Simulation summary

According to r2SCAN, Er3WN3 (P4/nmm, no. 129) (remark: 4f moments left out) has a net magnetic moment μ of 0.0 Bohr magnetons per atom.

At the HSE06+D3 level, AuI (Cmcm) shows a net magnetic moment μ of 0.0 Bohr magnetons per atom.

At the r2SCAN level, CuTi27N21 (Cm, no. 8) shows a net magnetic moment μ of 0.0 Bohr magnetons per atom.

According to r2SCAN, lithium antimonate (Pnna, no. 52) has a net magnetic moment μ of 0.0 Bohr magnetons per atom.

At the r2SCAN level, TiCu2As2 (P-3m1) shows a net magnetic moment μ of 0.0 Bohr magnetons per atom.

At the r2SCAN level, Ba3Ca3CuSb2 (P-62m, no. 189) shows a net magnetic moment μ of 0.0 Bohr magnetons per atom.

At the r2SCAN level, V3Ga2C2 (P63/mmc, no. 194) shows a net magnetic moment μ of 0.0 Bohr magnetons per atom.

According to HSE06, ScInS2 (P63/mmc, no. 194) has a net magnetic moment μ of 0.0 Bohr magnetons per atom.